First-principles data

GaAs/Al0.3125Ga0.6875As on AlAs(001)
functional: HSE06+SOC
conduction band offset ΔE<sub>c</sub> (positive if lower in GaAs): 0.232 eV
valence band offset ΔE<sub>v</sub> (positive if lower in Al<sub>0.3125</sub>Ga<sub>0.6875</sub>As): 0.188 eV
calculated bandgap of GaAs: 1.27 eV
calculated bandgap of Al<sub>0.3125</sub>Ga<sub>0.6875</sub>As: 1.69 eV

In<sub>0.3125</sub>Al<sub>0.6875</sub>As<sub>0.5625</sub>P<sub>0.4375</sub>/GaAs interface, pseudomorphic on GaAs(001)
functional: HSE06+SOC
conduction band offset ΔE<sub>c</sub> (positive if lower in In<sub>0.3125</sub>Al<sub>0.6875</sub>As<sub>0.5625</sub>P<sub>0.4375</sub>): -0.138 eV
valence band offset ΔE<sub>v</sub> (positive if lower in GaAs): -0.507 eV
calculated bandgap of In<sub>0.3125</sub>Al<sub>0.6875</sub>As<sub>0.5625</sub>P<sub>0.4375</sub>: 1.95 eV
calculated bandgap of GaAs: 1.30 eV

β-Al<sub>0.5</sub>Ga<sub>1.5</sub>O<sub>3</sub>/β-Al<sub>0.75</sub>Ga<sub>1.25</sub>O<sub>3</sub> interface, pseudomorphic on β-Al<sub>0.5</sub>Ga<sub>1.5</sub>O<sub>3</sub>(−201)
functional: a dielectric-dependent hybrid+SOC
conduction band offset ΔE<sub>c</sub> (positive if lower in β-Al<sub>0.5</sub>Ga<sub>1.5</sub>O<sub>3</sub>): 0.244 eV
calculated bandgap of β-Al<sub>0.5</sub>Ga<sub>1.5</sub>O<sub>3</sub>: 5.55 eV
calculated bandgap of β-Al<sub>0.75</sub>Ga<sub>1.25</sub>O<sub>3</sub>: 5.89 eV

MgS<sub>0.125</sub>Se<sub>0.875</sub>/InP interface, pseudomorphic on InP(110)
functional: HSE06+SOC
remark: this method failed a lab check: barrier for electrons
conduction band offset ΔE<sub>c</sub> (positive if lower in MgS<sub>0.125</sub>Se<sub>0.875</sub>): -0.747 eV

Al<sub>0.375</sub>Ga<sub>0.625</sub>As<sub>0.5625</sub>Sb<sub>0.4375</sub>/In<sub>0.375</sub>Al<sub>0.625</sub>As interface, pseudomorphic on In<sub>0.375</sub>Al<sub>0.625</sub>As(001)
functional: HSE06+SOC
conduction band offset ΔE<sub>c</sub> (positive if lower in Al<sub>0.375</sub>Ga<sub>0.625</sub>As<sub>0.5625</sub>Sb<sub>0.4375</sub>): -0.129 eV
valence band offset ΔE<sub>v</sub> (positive if lower in In<sub>0.375</sub>Al<sub>0.625</sub>As): 0.580 eV
calculated bandgap of Al<sub>0.375</sub>Ga<sub>0.625</sub>As<sub>0.5625</sub>Sb<sub>0.4375</sub>: 1.28 eV
calculated bandgap of In<sub>0.375</sub>Al<sub>0.625</sub>As: 1.73 eV

InAs<sub>0.9375</sub>Sb<sub>0.0625</sub>/In<sub>0.8125</sub>Al<sub>0.1875</sub>As<sub>0.9375</sub>Sb<sub>0.0625</sub> interface, pseudomorphic on InAs(001)
functional: HSE06+SOC
conduction band offset ΔE<sub>c</sub> (positive if lower in InAs<sub>0.9375</sub>Sb<sub>0.0625</sub>): 0.236 eV
valence band offset ΔE<sub>v</sub> (positive if lower in In<sub>0.8125</sub>Al<sub>0.1875</sub>As<sub>0.9375</sub>Sb<sub>0.0625</sub>): 0.102 eV
calculated bandgap of InAs<sub>0.9375</sub>Sb<sub>0.0625</sub>: 0.212 eV
calculated bandgap of In<sub>0.8125</sub>Al<sub>0.1875</sub>As<sub>0.9375</sub>Sb<sub>0.0625</sub>: 0.550 eV

Hg<sub>0.5625</sub>Zn<sub>0.4375</sub>S/MgS interface, pseudomorphic on GaAs(001)
functional: HSE06+SOC
conduction band offset ΔE<sub>c</sub> (positive if lower in Hg<sub>0.5625</sub>Zn<sub>0.4375</sub>S): 1.78 eV
valence band offset ΔE<sub>v</sub> (positive if lower in MgS): 1.35 eV
calculated bandgap of Hg<sub>0.5625</sub>Zn<sub>0.4375</sub>S: 1.40 eV
calculated bandgap of MgS: 4.53 eV

GaAs/Al<sub>0.6875</sub>Ga<sub>0.3125</sub>As<sub>0.375</sub>P<sub>0.625</sub> interface, pseudomorphic on GaAs(001)
functional: HSE06+SOC
conduction band offset ΔE<sub>c</sub> (positive if lower in GaAs): -0.0241 eV
valence band offset ΔE<sub>v</sub> (positive if lower in Al<sub>0.6875</sub>Ga<sub>0.3125</sub>As<sub>0.375</sub>P<sub>0.625</sub>): 0.580 eV
calculated bandgap of GaAs: 1.30 eV
calculated bandgap of Al<sub>0.6875</sub>Ga<sub>0.3125</sub>As<sub>0.375</sub>P<sub>0.625</sub>: 1.86 eV